crystal, symmetry, case, theory, remark, result
Au2Zn2Al, Cmc21, "(100) surface, 8.7 Å film", r²SCAN, doubtful, density of states N(E) averaged over approximately EF ± 0.2 eV 0.332 states/eV per atom
Sr2Zn2Sb2O, P63/mmc, "neutral Li interstitial, 42-atom cell, from the pure elements", r²SCAN, -, formation enthalpy 0.23 eV